Calculated properties

CuIr31 (space group Pm-3m) (spin-restricted) was studied in r2SCAN, where its energy of formation equals 0.01 eV/atom.